First-principles data

In2PbSnBi2 in P-6m2 | r2SCAN | formation energy: 0.05 eV per atom
PSe2 in P-3m1 | optB86b-vdW | formation energy: 0.01 eV per atom